Computed values

According to r2SCAN+rVV10, ordered Sn0.5Si0.5As (P3m1) has a magnetic moment of 0.0 μB/atom.

At the DFT (r2SCAN) level, a (131)-oriented surface of B2C14Ca (Fmm2) (remark: may be polar) shows a surface energy of 1.6 J/m2.

At the AMSET without the carriers' screening of phonons (r2SCAN's bands fitted to HSE06's, with spin-orbit coupling) level, MoO12Sc6 (R-3) shows a share of polar phonons in the pure crystal's scattering of electrons at 900 K of 11 %, a ratio of the best axis's peak power factor with electrons at 900 K by AMSET to the worst axis's at that doping of 4.1, a peak power factor with electrons at 900 K by AMSET along the best axis of 2.4 μW/(cm K²), a conductivity with 10¹⁹ electrons per cm³ at 900 K by AMSET of 1 S/cm and a mobility with 10¹⁹ electrons per cm³ at 900 K by AMSET of 0.0 cm²/(V s).

According to DFT (r2SCAN), La4Ni5Cu2 (P2/m) has a plasma energy in r2SCAN of 2.79 eV, a resistivity at 300 K of a square wire 8 nm wide in r2SCAN of 59.8 μΩ cm, a phonon-limited resistivity at 77 K by Ziman's formula in r2SCAN of 9.86 μΩ cm, a Drude lifetime of the electrons at 300 K in r2SCAN of 13.2 fs, a rise of the phonon-limited resistivity with temperature at 300 K in r2SCAN of 0.345 % per K and a ratio of the highest to the lowest resistivity by direction of 1.77.

According to DFT (r2SCAN), BeO12W6 (R3) (temperature: 300) has a lattice thermal conductivity in its best direction at 300 K by the Boltzmann equation in r2SCAN of 19.45 W/(m K), a mean lattice thermal conductivity with one isotope of each element at 300 K by the Boltzmann equation in r2SCAN of 17.82 W/(m K), a share of the heat-carrying phonons' scattering that is by four-phonon collisions at 300 K by the Boltzmann equation in r2SCAN of 2.4 %, a free path beyond which half of the heat is carried at 300 K by the Boltzmann equation in r2SCAN of 266.8 nm, a lattice thermal conductivity along a at 300 K by the Boltzmann equation in r2SCAN of 16.85 W/(m K) and a lattice thermal conductivity along b at 300 K by the Boltzmann equation in r2SCAN of 16.85 W/(m K).

According to r2SCAN+rVV10, Cs4GeSe4 (P-43n) has a density of 4.25 g/cm³, an energy above competing phases of -31 meV/atom and a cohesive energy of 3.23 eV/atom.

At the DFT (r2SCAN) level, AgAs6 (R-3) shows a density of 5.94 g/cm³, an energy above competing phases of 122 meV/atom, a cohesive energy of 2.75 eV/atom and a states at Fermi level of 0.54 per eV per atom.

According to r2SCAN+U, MoO5P (Cc) has a magnetic moment of 0.0 μB/atom.

At the HSE06+D3 level, GaHg2NaTe4 (I-42m) shows a theoretical least direct gap of 1.01 eV, a theoretical band gap with spin-orbit coupling of 0.76 eV, a density of 6.36 g/cm³ and an energy above competing phases of 52 meV/atom.

According to HSE06 with independent particles, beta′-MoO3 has a Abbe number on HSE06's bands of 14.0, an electronic permittivity by independent particles on HSE06's bands of 5.28 and an absorption coefficient at 193 nm on HSE06's bands of 101.98 per μm. As measured, MoO3 (Pnma) has an electronic permittivity of 5.31.

According to Meep, on r2SCAN, BV2 (P4_2/mnm) has a wire-grid extinction ratio at 365 nm of 38.5 dB and a wire-grid transmittance at 365 nm of 65 %.

According to DFT (r2SCAN), C4NNb5 (C2/m) has an energy above competing phases of 32 meV/atom and a states at Fermi level of 0.38 per eV per atom.